Relaxed structures from a DFT study of Ga on Zr's site next to N on O's site in ZrO2 (P21/c); on the O site with 3 Zr at a mean 2.09 Å

They can include metastable forms, forms that only their symmetry keeps from distorting, and reference structures, such as a clean host or a free molecule. Many lattices were held, and may come from another functional. Learned potentials proposed many of the starting structures, and made any amorphous part.

A supercell with the defect (1 Ga, 1 N, 95 O and 47 Zr atoms, charge -1, net moment 1 μB), relaxed in HSE06:
144
Lattice="-4.2917 -10.4497 -5.2508 4.2917 -10.4497 5.2508 -11.1685 5.2249 5.2802" pbc="T T T"
Zr -3.388 -10.275 -3.749
O -4.947 -9.111 -2.755
O -4.485 -6.566 -2.493
O -4.517 -11.78 -2.429
O -2.598 -14.771 -1.832
O -2.614 -9.559 -1.833
O -7.771 -9.545 -1.828
O -2.59 -4.284 -1.847
Zr -6.068 -10.669 -1.5
Zr -6.049 -5.448 -1.512
Zr -3.814 -13.293 -1.084
Zr -8.963 -8.057 -1.083
Zr -3.803 -8.07 -1.108
O -2.107 -17.383 -0.776
O -7.268 -12.16 -0.771
O -2.107 -12.166 -0.781
O -12.394 -6.941 -0.766
O -7.251 -6.939 -0.774
O -2.107 -6.928 -0.791
O -0.226 -19.76 -0.176
O -5.38 -14.405 -0.107
O -0.22 -14.425 -0.122
O -10.514 -9.183 -0.109
O -5.377 -9.177 -0.118
O -0.231 -9.177 -0.134
O -10.531 -3.962 -0.105
O -0.23 -3.972 -0.122
O -5.378 -3.946 -0.115
O -10.066 -6.498 0.144
O -4.922 -6.486 0.137
O -4.94 -11.722 0.163
O -3.041 -13.972 0.803
O -8.192 -8.738 0.811
O -3.051 -8.735 0.794
O -13.369 -3.527 0.811
O -8.199 -3.507 0.811
O -3.03 -3.5 0.771
Zr -1.339 -18.093 1.098
Zr -6.504 -12.851 1.124
Zr -1.334 -12.839 1.104
Zr -11.642 -7.627 1.12
Zr -6.485 -7.608 1.119
Zr -1.339 -7.611 1.103
Zr -11.665 -2.394 1.115
Zr -6.487 -2.385 1.112
Zr -1.291 -2.358 1.126
Zr -4.238 -15.461 1.541
Zr 0.908 -15.455 1.521
Zr -9.395 -10.236 1.547
Zr -4.25 -10.228 1.539
Zr 0.906 -10.214 1.506
Zr -9.4 -5.006 1.545
Zr -4.23 -4.977 1.523
Zr 0.923 -4.997 1.521
Zr -4.246 0.224 1.532
O -2.546 -11.355 1.841
O -7.681 -6.116 1.846
O -2.533 -6.117 1.84
O -7.69 -0.89 1.842
O -2.536 -0.892 1.835
O -2.528 -16.592 1.85
O -7.688 -11.352 1.858
O -12.798 -6.121 1.873
O -5.803 -14.336 2.518
O -0.648 -14.333 2.506
O -10.953 -9.113 2.526
O -5.812 -9.106 2.517
O -0.681 -9.107 2.497
O -10.96 -3.877 2.521
O -5.805 -3.877 2.514
O -0.63 -3.892 2.524
O -5.808 1.351 2.511
O -0.215 -11.787 2.738
O -5.355 -17.015 2.764
O -10.507 -11.8 2.776
O -5.362 -11.797 2.78
O -10.485 -6.57 2.778
O -5.357 -6.565 2.773
O -0.207 -6.572 2.754
O -10.518 -1.33 2.773
O -5.362 -1.337 2.76
O -8.621 -14.769 3.426
O -3.473 -14.78 3.432
O -8.633 -9.564 3.444
O -3.482 -9.552 3.427
O 1.669 -9.488 3.359
O -8.63 -4.329 3.435
O -3.467 -4.31 3.416
O -8.637 0.917 3.426
Zr -6.924 -15.903 3.744
Zr -1.768 -10.667 3.727
Zr -12.073 -5.453 3.75
Zr -6.925 -5.452 3.748
Zr -1.766 -5.447 3.733
Zr -6.943 -0.205 3.737
Zr -12.071 -10.686 3.756
Zr -6.931 -10.688 3.762
Zr -12.065 -0.216 3.76
Zr 0.504 -13.263 4.144
Zr 0.485 -8.068 4.142
Zr -9.867 -13.339 4.175
Zr -4.674 -13.286 4.171
Zr -9.82 -8.063 4.174
Zr -4.686 -8.064 4.171
Zr -9.829 -2.828 4.166
Zr -4.683 -2.836 4.172
Zr -9.872 2.453 4.193
N 2.304 -12.023 4.427
O -8.132 -12.178 4.485
O -2.961 -12.163 4.473
O -8.102 -6.961 4.463
O -2.972 -6.934 4.469
O -8.121 -1.705 4.469
O -1.091 -9.181 5.13
O -6.247 -3.963 5.143
O -6.239 -9.191 5.152
O -10.944 -11.756 5.41
O -5.795 -11.73 5.403
O -0.617 -11.714 5.374
O -10.945 -6.502 5.394
O -5.789 -6.505 5.418
O -0.642 -6.487 5.389
O -10.94 -1.273 5.403
O -5.793 -1.272 5.395
O -10.744 3.771 5.62
O -3.904 -8.737 6.049
O 1.236 -8.737 6.04
O -9.075 -3.488 6.038
O -9.072 -8.725 6.075
O -3.921 -3.519 6.058
O -9.005 1.652 6.054
Zr -7.374 -7.579 6.412
Zr -2.204 -7.609 6.361
Zr -7.358 -2.392 6.374
Zr -5.114 -10.21 6.805
Zr -5.143 -5.017 6.824
O -8.543 -6.057 7.027
O -8.557 -11.347 7.113
O -3.41 -6.134 7.111
O -8.555 -0.919 7.128
O -6.679 -9.08 7.782
O -6.703 -3.87 7.768
O -6.266 -6.507 8.082
Ga -7.893 -5.307 8.845
